Computed values

compound, system, functional, remark, site-projected s spin magnetisation (PAW sphere) [electrons], spin-up minus spin-down p occupancy of the atom's PAW sphere [electrons], d-orbital spin population in the atom's PAW sphere [electrons]
"InGaZnO4 (amorphous, low density, 4.75 g/cm³)", "In atom (neighbours O at 2.06, 2.12 and 2.12 Å; nearest metal Zn at 3.10 Å; 1.82 Å from the defect) with the most spin in its sphere at an O vacancy (charge +1; the missing O was bonded to 1 In, 1 Ga and 1 Zn; nearest metals In at 1.8 Å, Zn at 2.0 Å, Ga at 2.8 Å, In at 3.6 Å and Zn at 4.0 Å)", LAK on r²SCAN geometries, a learned potential made the glass; this form is never the stable one in HSE06, 0.137, 0.108, -0.003
amorphous oxide with a metal composition of In:Ga:Zn = 1:3:2, "Ga atom (neighbours O at 1.82, 1.85, 1.86 and 1.92 Å; nearest metal In at 3.01 Å; 4.53 Å from the defect) at an O vacancy (charge +1; the missing O was bonded to 2 In, 1 Ga and 1 Zn; nearest metals In at 2.0 Å, In at 2.0 Å, Ga at 2.2 Å, Zn at 2.5 Å and Zn at 3.6 Å)", HSE06 on r²SCAN geometries, a learned potential made the glass; this form is never the stable one in HSE06, 0.008, 0.009, 0.001